{"compound": "monoclinic Y2Ag2Se3S", "space_group": "Cm", "system": "under an applied pressure of 8 GPa", "method": "HISS", "computed smallest direct gap [eV]": 2.726}
{"compound": "tetragonal Na2PbOTe", "space_group": "P4/mmm", "method": "vdW-DF2", "hole mass (harmonic mean over directions) [m_e]": 0.140, "shear modulus (Hill average) [GPa]": 22.57, "Young's modulus (Hill average) [GPa]": 56.80, "elastic constant C11 [GPa]": 63.18, "elastic constant C12 [GPa]": 29.63}